ZrTiN<sub>2</sub> (No. 59) / PBE / electronic DOS in a window of about ±0.2 eV centered on the Fermi energy 0.395 states/eV per atom
BaSrHfSnO<sub>6</sub> (No. 47) / r2SCAN / a-axis length 4.134 Å / lattice parameter b 5.811 Å / c lattice constant 5.825 Å / ρ<sub>calc</sub> 7.335 g/cc / average nearest-neighbour interatomic distance 2.224 Å
Li<sub>2</sub>Pd<sub>3</sub>TeO<sub>8</sub> (No. 166) / SevenNet-l3i5 (machine-learned potential) (remark: without LO-TO splitting) / highest-frequency Γ mode without LO–TO splitting 619 cm-1
MgPr<sub>4</sub>Ni (No. 216) / PBE / ΔH<sub>f</sub> -0.15 eV atom⁻¹
GaAl<sub>6</sub>As<sub>7</sub> (No. 119) / PBEsol / ΔH<sub>f</sub> -0.42 eV atom⁻¹
K2SnF6 (P-3) / PBEsol / theoretical band gap E<sub>g</sub> 5.27 eV
Co<sub>3</sub>Si<sub>2</sub> (No. 187) / AM05 / cell volume per atom 11.4 Å³/atom
O3-LiTiS<sub>2</sub> / r2SCAN / electronic DOS in a window of about ±0.2 eV centered on the Fermi energy 0.341 states/eV per atom / Fermi velocity averaged over the Fermi surface 2.940 10⁵ m/s / spin polarization ratio near the Fermi energy 51.90 %